crystal & space group & case & method & remark & result \\
\hline
GaN$_{4}$Sb$_{3}$ & P3m1 & - & r²SCAN & - & density of states N(E) averaged over approximately E$_{F}$ ± 0.2 eV 0.306 states/eV per atom \\
CuFSrTe & P4/nmm & +1.2% [100] uniaxial strain & r²SCAN & - & static dielectric constant κ 12.7 \\
LiNaS$_{4}$Ta$_{2}$ & P$\bar{3}$m1 & (0001) plane strained biaxially by -1.5%, remaining dimensions unchanged & PET-OMAD-S (machine-learned potential) & - & total energy per atom referenced to zero strain 5.711 meV/atom; mean in-plane stress (negative in compression) -3.843 GPa \\
Au3CuAg2 & C2/m & +1.5% uniaxial strain along [010] & GGA-PBEsol & without LO-TO splitting & top zone-centre optical mode 180 cm-1 \\
AsGa$_{5}$N$_{4}$ & I$\bar{4}$m2 & - & HSE & - & enthalpy of formation -0.32 eV per atom \\
AuGa$_{2}$Sc$_{3}$ & P4/mmm & - & r²SCAN & - & density of states N(E) averaged over approximately E$_{F}$ ± 0.2 eV 0.634 states/eV per atom; free-carrier plasma energy averaged over all directions 3.435 eV; ω$_{p}$ (basal plane) 3.730 eV; intraband plasma frequency ω$_{p}$ (E ∥ c) 2.752 eV; ρ$_{0λ}$ averaged over transport directions 18.59 10⁻¹⁶ Ω m²; bulk resistivity × MFP, basal plane 15.66 10⁻¹⁶ Ω m² \\
Mo2TiSi3 & Amm2 & - & r²SCAN & - & theoretical density 6.318 g/cm³; average nearest-neighbor distance 2.618 Å; unit cell dimension a 4.552 Å; lattice constant b 4.571 Å; unit cell dimension c 8.186 Å; mean distance between the titanium site and the 10 closest atoms 2.677 Å \\
AlGe$_{2}$InLa & P3m1 & - & PET-OMat-S (machine-learned potential) & - & lowest ω$_{opt}$(Γ) (< 0 if imaginary) 71.10 cm-1 \\